With r²SCAN + T-matrix and Boltzmann transport, we obtain for Znᵢ in 4H-carborundum (P6₃mc, hexagonal) (polytype 4H, defect charge +2, defect conc. 1E20/cm3, excl. free-carrier scattering) (remark: this method missed its lab check on dopants that give free carriers; the defect's scattering is probably a little low) a phonon thermal conductivity normal to the c-axis at room temperature of 181 W m-1 K-1 and a lattice thermal conductivity along the c axis at room temperature of 159 W m-1 K-1.